Computed values

Ag3Ni3Sn2 (P4mm)
functional: SevenNet-0 (machine-learned potential)
remark: without LO-TO splitting
top optical phonon: 210 cm⁻¹